Simulation summary

* CaV2O6 [C2/m]: r²SCAN+rVV10 D_calc 3.26 g/cm3, E_coh 6.08 eV/atom
* LuCu4Ga [F-43m]: r²SCAN D_calc 9.77 g/cm3, E_compound − E_competing phases 7 meV per atom, E_coh 4.08 eV/atom, DOS at E_F 0.08 per eV per atom
* cubic Li2SrPb [Fm-3m]: r²SCAN D_calc 5.39 g/cm3, E_compound − E_competing phases 14 meV per atom, E_coh 2.45 eV/atom, DOS at E_F 0.04 per eV per atom
* rhombohedral Zr2PCl2 [R-3m]: optB86b-vdW D_calc 4.58 g/cm3, E_compound − E_competing phases 63 meV per atom, DOS at E_F 0.47 per eV per atom
* tetragonal barium tritelluride (BaTe3) [P-42_1m]: r²SCAN+rVV10 D_calc 6.16 g/cm3, E_compound − E_competing phases -10 meV per atom, E_coh 3.52 eV/atom
* Na3Ti2Si2O8(PO4) [Cc]: r²SCAN D_calc 3.05 g/cm3, E_compound − E_competing phases 27 meV per atom, E_coh 5.82 eV/atom
* hexagonal lithium zinc antimonide: r²SCAN D_calc 5.31 g/cm3, E_compound − E_competing phases -45 meV per atom, E_coh 2.32 eV/atom [lab value: density 5.222 g/cm³ (GaGeLi type)]
* Y2SiI [P63/mmc]: r²SCAN D_calc 4.87 g/cm3, E_compound − E_competing phases 41 meV per atom, E_coh 4.62 eV/atom, DOS at E_F 0.50 per eV per atom
* cubic LiPdPtBe [F-43m]: GGA-PBEsol D_calc 11.50 g/cm3, DOS at E_F 0.25 per eV per atom
* BaSm2NiO5 [Immm]: r²SCAN+U D_calc 7.39 g/cm3, E_compound − E_competing phases -5 meV per atom
* monoclinic calcium metaplumbate (CaPbO3) [C2/m]: r²SCAN D_calc 6.25 g/cm3, E_coh 4.41 eV/atom
* Pt2Ge [I4/mmm]: r²SCAN+rVV10 D_calc 15.59 g/cm3, E_compound − E_competing phases -23 meV per atom, E_coh 5.85 eV/atom, DOS at E_F 0.25 per eV per atom
* Zn14As2S17 [Cm]: r²SCAN D_calc 3.94 g/cm3, E_compound − E_competing phases 35 meV per atom, E_coh 3.14 eV/atom
* Li3LuF6 [P312]: r²SCAN+rVV10 D_calc 4.88 g/cm3, E_coh 5.10 eV/atom
* tetragonal sodium hydrogen difluoride (NaHF2) [I4/mcm]: r²SCAN D_calc 2.70 g/cm3, E_compound − E_competing phases 18 meV per atom, E_coh 3.66 eV/atom [lab value: NaHF2 (R-3m): density 2.14 g/cm³]
* cubic MgPd2Cu [Fm-3m]: r²SCAN D_calc 8.78 g/cm3, E_compound − E_competing phases -9 meV per atom, E_coh 3.93 eV/atom, DOS at E_F 0.17 per eV per atom
* Na2Mo2O7 [P21]: r²SCAN+rVV10 D_calc 4.24 g/cm3, E_coh 5.29 eV/atom [lab value: Na2Mo2O7 (orthorhombic, Cmce): density 3.53 g/cm³]
* orthorhombic RbLuF4 [Cmcm]: r²SCAN D_calc 4.65 g/cm3, E_coh 5.34 eV/atom
* trigonal LaSiI [P-3m1]: r²SCAN D_calc 5.13 g/cm3, E_compound − E_competing phases -25 meV per atom, E_coh 4.56 eV/atom, DOS at E_F 0.30 per eV per atom
* orthorhombic Lu2Se2ClF [Cmcm]: rev-vdW-DF2 D_calc 6.48 g/cm3
* orthorhombic RaPd5P3 [Cmcm]: r²SCAN D_calc 8.77 g/cm3, E_compound − E_competing phases 3 meV per atom, E_coh 4.26 eV/atom, DOS at E_F 0.38 per eV per atom
* cubic HfTi3CN3 [Pm-3m]: r²SCAN D_calc 7.62 g/cm3, E_compound − E_competing phases 38 meV per atom, E_coh 7.01 eV/atom, DOS at E_F 0.36 per eV per atom
* hexagonal BaZnSi [P6_3/mmc]: r²SCAN D_calc 4.75 g/cm3, E_compound − E_competing phases -30 meV per atom, E_coh 3.19 eV/atom, DOS at E_F 0.22 per eV per atom
* rhombohedral Mn3GeSeS3 [R3m]: r²SCAN+rVV10 D_calc 4.68 g/cm3, E_compound − E_competing phases 87 meV per atom, E_coh 4.10 eV/atom